DFT results

## RuWO5 (Pmma), Nb substituting for W, 1 in 4
GGA-PBE results
density of states within about 0.4 eV of the Fermi level: 0.220 states/eV per atom

## BaPd2PSb (Cm)
GGA-PBEsol results
density of states within about 0.4 eV of the Fermi level: 0.435 states/eV per atom

## Ga<sub>3</sub>AsSb<sub>2</sub> (P3m1), Sn<sub>Sb</sub> (site 1 of 2), +3% biaxial strain in the (0001) plane (cubic {111}), 1 in 8 substituted
GGA-PBE results
density of states within about 0.4 eV of the Fermi level: 0.146 states/eV per atom

## FePtNi<sub>2</sub> (Cmmm), Pd<sub>Ni</sub>, 6.25% Pd doping
GGA-PBEsol results
density of states within about 0.4 eV of the Fermi level: 1.015 states/eV per atom
spin polarisation near the Fermi level: -53.11 %
net spin moment of the cell: 36.03 μB
largest spin moment on one atom: 2.944 μB

## MoNbS<sub>2</sub>Se<sub>2</sub> (P-6m2), P<sub>Se</sub>, site fraction 1/8
PBE+D3(BJ) results
density of states within about 0.4 eV of the Fermi level: 0.409 states/eV per atom

## CdMg<sub>4</sub>SeTe<sub>4</sub> (R-3m), As<sub>Te</sub> (next to 3 Cd and 3 Mg), site fraction 1/12
r²SCAN results
density of states within about 0.4 eV of the Fermi level: 0.221 states/eV per atom

## WGeSi (I4mm), Ga<sub>Ge</sub>, site fraction 1/9
GGA-PBE results
density of states within about 0.4 eV of the Fermi level: 0.209 states/eV per atom

## RuCu<sub>2</sub>Al<sub>6</sub> (P-3m1), Ni<sub>Cu</sub>, site fraction 1/8
GGA-PBE results
density of states within about 0.4 eV of the Fermi level: 0.390 states/eV per atom

## NbMoSe<sub>3</sub>Te (P3m1), Sc<sub>Nb</sub>, site fraction 1/4
GGA-PBEsol results
remark: doubtful: the average over energy may be far from the value at the Fermi level itself, and can even change the other way
density of states within about 0.4 eV of the Fermi level: 0.377 states/eV per atom

## Fe<sub>2</sub>CoNi (P4/mmm), neutral V<sub>Fe</sub>, supercell of 32 atoms
GGA-PBEsol results
density of states within about 0.4 eV of the Fermi level: 0.915 states/eV per atom
spin polarisation near the Fermi level: -60.85 %
net spin moment of the cell: 59.19 μB
largest spin moment on one atom: 2.701 μB

## TaWS4 (P-6m2), Cr substituting for W, 1 in 4
PBE+D3(BJ) results
remark: doubtful
density of states within about 0.4 eV of the Fermi level: 0.336 states/eV per atom

## Ba<sub>3</sub>P (P-31m)
r²SCAN results
density of states within about 0.4 eV of the Fermi level: 1.093 states/eV per atom

## Cu<sub>2</sub>Al<sub>3</sub> (P-3m1)
RPBE results
density of states within about 0.4 eV of the Fermi level: 0.283 states/eV per atom

## Li<sub>3</sub>FeCo<sub>2</sub>O<sub>6</sub> (C2/m), neutral V<sub>O</sub> (next to 2 Co, 1 Fe and 3 Li), supercell of 36 atoms
GGA-PBEsol results
density of states within about 0.4 eV of the Fermi level: 0.280 states/eV per atom
spin polarisation near the Fermi level: -42.89 %
net spin moment of the cell: 11 μB
largest spin moment on one atom: 3.614 μB

## In (I4/mmm), Mg substituting for In, 1 in 27
r²SCAN results
density of states within about 0.4 eV of the Fermi level: 0.423 states/eV per atom

## GeSi<sub>7</sub> (R3), neutral V<sub>Si</sub> (site 1 of 3), supercell of 32 atoms
GFN1-xTB (tight binding) results
density of states within about 0.4 eV of the Fermi level: 0.290 states/eV per atom

## Ti<sub>3</sub>TeS<sub>2</sub>Se<sub>3</sub>, 2D sheet
r²SCAN results
density of states within about 0.4 eV of the Fermi level: 0.241 states/eV per atom

## CoNiAl<sub>2</sub> (P4/mmm)
GGA-PBE results
density of states within about 0.4 eV of the Fermi level: 0.485 states/eV per atom
spin polarisation near the Fermi level: 12.43 %
largest spin moment on one atom: 0.536 μB

## NiAg (P4/mmm)
revPBE results
remark: doubtful
density of states within about 0.4 eV of the Fermi level: 1.121 states/eV per atom
spin polarisation near the Fermi level: -41.66 %

## TaMo2CrN4 (P-6m2), neutral Ta vacancy, 32-atom cell
AM05 results
remark: doubtful: the average over energy may be far from the value at the Fermi level itself, and can even change the other way
density of states within about 0.4 eV of the Fermi level: 0.536 states/eV per atom

## Mg<sub>2</sub>In (P-62m), Au<sub>Mg</sub> (12-fold site), 8.33% Au doping
GGA-PBEsol results
density of states within about 0.4 eV of the Fermi level: 0.387 states/eV per atom

## Ti6CP5 (P2/m), O substituting for P (site 2 of 3), 20% O
LDA results
density of states within about 0.4 eV of the Fermi level: 0.577 states/eV per atom

## Zr3PtS4Te4 (Pm), neutral Zr vacancy (site 2 of 3), 24-atom cell
rev-vdW-DF2 results
density of states within about 0.4 eV of the Fermi level: 0.304 states/eV per atom

## TiNbAl<sub>6</sub> (C2/m)
GGA-PBE results
density of states within about 0.4 eV of the Fermi level: 0.318 states/eV per atom